{"compound": "Er3GaS6", "space_group": "Cmc21", "system": "at 300 K", "method": "r2SCAN", "50% thermal conductivity accumulation frequency [cm⁻¹]": 38, "90% thermal conductivity accumulation frequency [cm⁻¹]": 88}
{"compound": "tetragonal MnAlSi", "space_group": "No. 107", "system": "T = 300 K", "method": "r2SCAN", "50% thermal conductivity accumulation frequency [cm⁻¹]": 190, "90% thermal conductivity accumulation frequency [cm⁻¹]": 326}
{"compound": "o-HoMnO3", "system": "T = 300 K", "method": "r²SCAN+U", "50% thermal conductivity accumulation frequency [cm⁻¹]": 64, "90% thermal conductivity accumulation frequency [cm⁻¹]": 366}
{"compound": "Sr2SnSbAs", "space_group": "P21/m", "system": "at 300 K", "method": "r²SCAN+rVV10", "50% thermal conductivity accumulation frequency [cm⁻¹]": 30, "90% thermal conductivity accumulation frequency [cm⁻¹]": 80}
{"compound": "orthorhombic antiperovskite Ca3GeO", "space_group": "No. 62", "system": "T = 300 K", "method": "r2SCAN", "50% thermal conductivity accumulation frequency [cm⁻¹]": 94, "90% thermal conductivity accumulation frequency [cm⁻¹]": 299}
{"compound": "tetragonal Mg2FeF6", "space_group": "No. 136", "system": "T = 600 K", "method": "r²SCAN+U", "50% thermal conductivity accumulation frequency [cm⁻¹]": 101, "90% thermal conductivity accumulation frequency [cm⁻¹]": 260}
{"compound": "monoclinic LiCrP2O7", "space_group": "No. 4", "system": "T = 300 K", "method": "r²SCAN+U", "50% thermal conductivity accumulation frequency [cm⁻¹]": 63, "90% thermal conductivity accumulation frequency [cm⁻¹]": 156}
{"compound": "wurtz-stannite Cu2FeSiS4", "system": "T = 300 K", "method": "r2SCAN", "50% thermal conductivity accumulation frequency [cm⁻¹]": 42, "90% thermal conductivity accumulation frequency [cm⁻¹]": 67}